First-principles data

When hexagonal BaRuTe in P-6m2 is calculated with r²SCAN+rVV10, the DOS within ~0.2 eV of EF is 1.121 states/eV per atom.
When monoclinic MgCdZnO3 in P2_1/m is calculated with DFT-PBEsol (remark: doubtful), the static k value is 23.1.
When orthorhombic Y3Lu3Al2O2 in Fmmm is calculated with DFT-r2SCAN, the DOS within ~0.4 eV of EF is 0.572 states/eV per atom and the highest Γ-point phonon frequency of the simulation cell is 428.2 cm-1.
When tetragonal TiNbSi in I4mm is calculated with MACE-MPA-0 (machine-learned potential), the compression modulus is 150 GPa.